Computed values

HSE06 ΔSCF run on monoclinic HfO2(001) on amorphous SiO2, Hf atom (bonded to 7 O at 1.92 to 2.77 Å; 3.2 Å from the defect's centre; 0.6 Å into the monoclinic HfO2 from the interface) at interstitial H (charge -1; 1.2 Å into the monoclinic HfO2 from the interface) in a stack (remark: atoms' shifts narrowly missed their lab check; one small model of the interface; the frozen core made Hf's shifts 21% too large in test molecules) finished: Hf 4f core-level shift relative to the mean binding energy inside the defect-free monoclinic HfO₂ = -0.21 eV
r2SCAN ΔSCF run on baddeleyite-type hafnium dioxide, F_O-Si_Hf associate, charge -1, on the O site with 4 Hf at 2.14 to 2.25 Å, atom: Hf with 6 O at 2.00 to 2.20 Å and 1 F at 2.17 Å, 2.2 Å from the defect (remark: such values missed their lab check, which had only other elements; the frozen core may make Hf's shifts 10 to 20% too large) finished: Hf 4f core-level shift relative to the perfect crystal = -0.26 eV, initial-state contribution to the Hf 4f core-level shift relative to the perfect crystal = -0.11 eV, screening contribution to the Hf 4f binding-energy shift with respect to the pristine crystal = -0.15 eV
r2SCAN ΔSCF on HSE06 geometries run on orthorhombic Hf₀.₅Zr₀.₅O₂(100)/amorphous SiO₂ stack, Hf atom (bonded to 1 H at 1.98 Å and 7 O at 2.06 to 2.26 Å; bonded to the added H; 4.0 Å into the orthorhombic Hf0.5Zr0.5O2 from the interface) at interstitial H (charge -1; 4.1 Å into the orthorhombic Hf0.5Zr0.5O2 from the interface) in a stack (remark: atoms' shifts narrowly missed their lab check; one small model of the interface; the alloy is an ordered stand-in; the frozen core made Hf's shifts 21% too large in test molecules) finished: core-level Hf 4f binding-energy shift (relative to the mean line inside the orthorhombic Hf0.5Zr0.5O2 without the defect) = -0.44 eV
PBEsol ΔSCF on r2SCAN geometries run on a-HfO₂ between two TiN(001) contacts (5.2 extra O/nm²), Hf atom (bonded to 7 O at 2.07 to 2.36 Å; 2.9 Å from the defect's centre; 2.7 Å into the amorphous HfO2 from the electrode's outer plane) at O on N's site (in the electrode's outer plane) in a stack (remark: atoms' shifts narrowly missed their lab check; one small model of the interface; the stack has a lower, rebuilt form; the frozen core made Hf's shifts 21% too large in test molecules) finished: change in the same atom's Hf 4f binding energy on introducing the defect = 0.02 eV, initial-state Hf 4f binding energy shift relative to the same atom in the defect-free structure = 0.04 eV, final-state contribution to the Hf 4f core-level shift relative to the same atom without the defect = -0.02 eV